Simulation summary

Formula, Symmetry, Theory, Elastic modulus c44 [GPa], Elastic modulus c55 [GPa], Elastic modulus c66 [GPa], Elastic modulus c15 [GPa], Elastic modulus c25 [GPa], Elastic modulus c35 [GPa]
monoclinic FeCoSn2, P2/m, DFT-r2SCAN, 53.2, 43.4, 55.1, 0.0, -3.7, 7.7